According to a fit to the RPA's screening (on r²SCAN's bands), ZnBe<sub>2</sub>Si<sub>3</sub>N<sub>6</sub> (Pm) has an inverse screening length μ of 1.48 Å⁻¹.
At the r2SCAN meta-GGA level, the (110) surface of MnCoB (Pnma) shows an electron work function of 4.24 eV.
At the r2SCAN meta-GGA level, the strontium telluride SrTe (P6<sub>3</sub>/mmc) shows a G of 21 GPa and an elastic modulus of 53 GPa.
At the r²SCAN+rVV10 level, InSiS (R-3m) shows an enthalpy of formation of -0.44 eV/atom.
According to r2SCAN meta-GGA, the sodium copper nickel fluoride Na<sub>4</sub>Cu<sub>2</sub>NiF<sub>10</sub> (P-1) has a highest magnetic moment on any atom of 1.67 μ_B, a saturation magnetization of 0.00 T and a ferromagnetic stabilization energy relative to the lowest competing magnetic order of -29 meV per magnetic atom.
According to HSE06 hybrid DFT, the Rb-Pb-Sn compound Rb<sub>2</sub>PbSn (C2/c) has a calculated band gap E<sub>g</sub> of 0.91 eV.
According to r²SCAN+rVV10, the cobalt gallium niobium sulfide CoGaNbS<sub>4</sub> (Pm) has a mass density of 4.61 g/cc, an E<sub>hull</sub> (compound itself excluded from the hull) of 48 meV/atom, an E<sub>coh</sub> of 4.78 eV/atom and a N(E<sub>F</sub>) of 0.17 per eV per atom.
At the r2SCAN meta-GGA level, the (010) surface of Ca2La6YNi3N9 (C2/m) shows a surface energy σ of 0.72 J/m².